Calculated properties

crystal & space group & case & theory & result \\
\hline
β-GaSe & P63/mmc & +2% uniaxial strain along [11-20], other dimensions held & HSE06+D3 & avg. NN distance r$_{NN}$ 2.456 Å; distance from selenium to the closest atom in its first coordination shell 2.461 Å; largest Se–ligand distance in the first coordination shell 2.474 Å \\
RbCdF3 & P4/mmm & on the lattice of RbCoF3 & r2SCAN & avg. NN distance r$_{NN}$ 2.213 Å; average nearest-neighbor distance at the 6-coordinate Cd site 2.047 Å \\
HfRh$_{5}$ & Cmmm & +3% biaxial (100) strain at constant perpendicular cell length & r2SCAN & avg. NN distance r$_{NN}$ 2.748 Å; distance from hafnium to the closest atom in its first coordination shell 2.776 Å; largest Hf–ligand distance in the first coordination shell 2.886 Å \\
ordered Mg$_{0.5}$Zn$_{0.5}$S$_{0.5}$Se$_{0.5}$ & Pm & +1.6% biaxial (001) strain at constant perpendicular cell length & PBEsol & avg. NN distance r$_{NN}$ 2.417 Å; distance from magnesium to the closest atom in its first coordination shell 2.454 Å; largest Mg–ligand distance in the first coordination shell 2.578 Å \\
Mn$_{2}$FeCo & Amm2 & +1% biaxial (001) strain at constant perpendicular cell length & r2SCAN & avg. NN distance r$_{NN}$ 2.346 Å; distance from cobalt to the closest atom in its first coordination shell 2.322 Å; largest Co–ligand distance in the first coordination shell 2.510 Å \\
Mn$_{4}$Pt$_{2}$CuAg & C222 & +3% biaxial (001) strain at constant perpendicular cell length & PBEsol & avg. NN distance r$_{NN}$ 2.627 Å; distance from silver to the closest atom in its first coordination shell 2.657 Å; largest Ag–ligand distance in the first coordination shell 2.783 Å \\
BaSrZn2Sn2 & P-3m1 & -2.4% biaxial strain in the (0001) plane, other dimensions held & r2SCAN & avg. NN distance r$_{NN}$ 2.927 Å; distance from zinc to the closest atom in its first coordination shell 2.624 Å; largest Zn–ligand distance in the first coordination shell 2.624 Å \\
CdMoF$_{6}$ & R$\bar{3}$ & +1.6% biaxial (0001) strain at constant perpendicular cell length & r2SCAN & avg. NN distance r$_{NN}$ 1.995 Å; distance from molybdenum to the closest atom in its first coordination shell 1.961 Å; largest Mo–ligand distance in the first coordination shell 1.961 Å \\
ZrVSi & P$\bar{6}$2m & at the lattice parameters of ZrTiSi & r2SCAN & avg. NN distance r$_{NN}$ 2.678 Å; average nearest-neighbor distance at the 12-coordinate V site 2.925 Å \\
TiGa$_{2}$ & Cmmm & at the lattice parameters of TiAl$_{2}$ & PBEsol & avg. NN distance r$_{NN}$ 2.666 Å; average nearest-neighbor distance at the 12-coordinate Ga site 2.805 Å \\
Mo$_{5}$V$_{3}$ & Cmmm & at the lattice parameters of Mo$_{5}$Cr$_{3}$ & PBEsol & avg. NN distance r$_{NN}$ 2.606 Å; average nearest-neighbor distance at the 8-coordinate V site 2.619 Å \\
Hg$_{8}$S$_{3}$O$_{2}$SeTe$_{2}$ & Pmm2 & at the lattice parameters of Cd$_{8}$S$_{3}$O$_{2}$SeTe$_{2}$ & PBEsol & avg. NN distance r$_{NN}$ 2.423 Å; Hg-site bond distance averaged over the first neighbor shell 2.467 Å \\